[r²SCAN] Zn2GeS4 (space group I-42m), (101) surface: surface formation energy = 0.38 J/m2
[r²SCAN] Sn3O4 (space group P21/c), (310) surface: surface formation energy = 0.61 J/m2